With PBE0-D3(BJ)//ωB97X-D3(BJ), we obtain for gaseous BH(tBu)2 (name: bis(tert-butyl)borane) an IE_v of 9.21 eV and an adiabatic ionization potential of 8.53 eV. With DFT (r2SCAN), we obtain for a Ga atom (bonded to 4 O at 1.81 to 1.91 Å) in amorphous indium-gallium oxide (1:5 In:Ga) (sample 6, generated by quenching, no defect introduced) (remark: such values missed their lab check; a learned potential made the glass) a gallium-71 quadrupolar coupling C_Q of 26.7 MHz and an asymmetry parameter η of the electric field gradient tensor of 0.28. With ωB97M-V/SMD//B3LYP-D4, we obtain for the aqueous oxidation of the Ge-H bond of GeH2(GeH3)-H (a cluster model of germanium) by peracetic acid with HF (3 further explicit waters, etchant at 1 mol/L, its parts already together, one-step oxidation) (remark: this method missed its lab check; probably too high, as this functional overestimates saddles with a long O-O bond) an electronic energy of the transition state relative to the separated reactants (Ge-O forms, H-O forms, Ge-H breaks, O-O breaks and 2 H transfers) of 90.6 kJ/mol. Calculations on the first TS on the Zr–O cleavage pathway for F⁻ attack on the ZrO<sub>2</sub> model cluster Zr(OH)F<sub>2</sub>-OZr(OH)<sub>3</sub> in aqueous solution (3 further explicit waters, etchant at 1 mol/L, a path on which the metal first binds the new group; at this point: Zr-F forms and H transfer) with B3LYP-D4/C-PCM yield a Zr-O bond distance (bond to the leaving group) of 1.989 Å, an imaginary frequency magnitude of 91 cm-1, a Zr-F distance (forming bond) of 3.424 Å and an entering group–reaction centre–leaving group angle of 69 deg. Calculations on Cu(cyclo[CCHCHCHCH]) adsorbed on Al/Cu-terminated η2-CuAl(001) (axes b < c < a) with r2SCAN+rVV10//rev-vdW-DF2 (remark: the same calculation in rev-vdW-DF2 missed its lab check) yield a formation energy E<sub>f</sub> with respect to solid copper and gaseous CH<sub>4</sub> and H<sub>2</sub> of 6.31 eV. Calculations on gaseous LuBr3 (name: lutetium tribromide) with binary-encounter-Bethe (BEB) theory on G0W0 levels//ωB97X-D3(BJ) (remark: not checked against measurements) yield an electron collisional ionisation rate coefficient in a Maxwellian plasma with kT_e = 2 eV of 5.1e-16 m³/s, an electron collisional ionisation rate coefficient in a Maxwellian plasma with kT_e = 3 eV of 4.4e-15 m³/s, an electron collisional ionisation rate coefficient in a Maxwellian plasma with kT_e = 5 eV of 2.8e-14 m³/s and an electron collisional ionisation rate coefficient in a Maxwellian plasma with kT_e = 10 eV of 1.3e-13 m³/s. Calculations on an O atom (bonded to 1 Hf at 1.92 Å and 1 Zr at 1.97 Å with an angle of 118°; 2.6 Å from the defect's centre; 0.4 Å into the orthorhombic Hf0.5Zr0.5O2 from the interface) at an O vacancy (charge -2; 3.0 Å into the orthorhombic Hf0.5Zr0.5O2 from the interface) in a stack of Hf<sub>0.5</sub>Zr<sub>0.5</sub>O<sub>2</sub> (orthorhombic, (100) orientation) on SiO<sub>2</sub> (amorphous) with PBEsol ΔSCF on HSE06 geometries (remark: atoms' shifts narrowly missed their lab check; one small model of the interface; the alloy is an ordered stand-in) yield an O 1s core-level binding-energy shift relative to the mean line inside the defect-free orthorhombic Hf<sub>0.5</sub>Zr<sub>0.5</sub>O<sub>2</sub> of -1.26 eV, an initial-state ΔE<sub>B</sub> of O 1s relative to the mean line in orthorhombic Hf<sub>0.5</sub>Zr<sub>0.5</sub>O<sub>2</sub> without the defect of -1.12 eV and an O 1s ΔBE, final-state part (ref. mean line inside defect-free o-Hf<sub>0.5</sub>Zr<sub>0.5</sub>O<sub>2</sub>) of -0.14 eV. With r2SCAN+rVV10, we obtain for one H2 molecule in amorphous GeO2 (at one cell's lowest site, centred 2.72 Å from the nearest atom of the undisturbed glass, closest contact H to O 2.52 Å, at rest) (remark: a learned potential made the glass) a molecular Bader charge of 0.01 e, a molecular bond length of 0.750 Å, a maximum atomic displacement of the glass of 0.08 Å and a ΔE<sub>strain</sub> of the amorphous host of 0.01 eV. With collision-limit rate theory on r2SCAN-D4//ωB97X-D3(BJ), we obtain for the exchange reaction NbHF<sub>4</sub>(g) + AlH<sub>3</sub>(g) → NbH<sub>2</sub>F<sub>3</sub>(g) + AlH<sub>2</sub>F(g) (remark: not checked against measurements; no saddle was found, and the real rate may be far lower; the pair may be trapped as a complex) a log10 rate constant (upper bound, cm3 molecule-1 s-1, 100 °C, high-P limit) of -9.4, a log10 rate constant (upper bound, cm3 molecule-1 s-1, 200 °C, high-P limit) of -9.3, a log10 rate constant (upper bound, cm3 molecule-1 s-1, 300 °C, high-P limit) of -9.3 and a log10 rate constant (upper bound, cm3 molecule-1 s-1, 400 °C, high-P limit) of -9.3. Calculations on an O atom (neighbours Zn at 1.94 Å (which has 4 O), Zn at 2.01 Å (4 O), Zn at 2.02 Å (4 O), Zn at 2.03 Å (4 O)) in amorphous gallium-zinc oxide (1:5 Ga:Zn) (pristine structure from quench run 4, 1 eV line broadening, absolute energy scale set by the measured peak of ZnO) with r2SCAN with a full core hole (remark: such values missed their lab check; a learned potential made the glass) yield an oxygen K-edge XAS onset (0.25 Mb cross-section threshold) of 531.79 eV, an absorption-weighted mean photon energy ⟨E⟩ at the O K edge from 528 to 548 eV of 538.82 eV, a position of the 1st of 3 absorption peaks at the O K edge of 533.8 eV, an O K-edge NEXAFS peak energy (2nd peak out of 3) of 538.8 eV and an oxygen K-edge NEXAFS peak position (3rd peak out of 3) of 542.4 eV. Calculations on the reaction N2H4* → NH2NH* + H* on Ru(10-15) precovered with 1.2 dmpd per nm² (1.69 nm² cell, dmpd: 2,4-dimethylpentadienyl) with r2SCAN+rVV10//rev-vdW-DF2 (remark: not checked against measurements) yield an energy change of the surface reaction, each species adsorbed on its own of -0.78 eV. Calculations on the gas-phase protolysis Rh(MeCp)(chd) + HI → Rh(chd)I + MeCpH (MeCpH: 1-methylcyclopentadiene, chd: 1,3-cyclohexadiene) with PBE0-D3(BJ)//ωB97X-D3(BJ) (remark: the same calculation in ωB97M-V missed its lab check on transition metals' reaction enthalpies) yield an enthalpy of reaction at 298 K of 53.3 kJ mol⁻¹.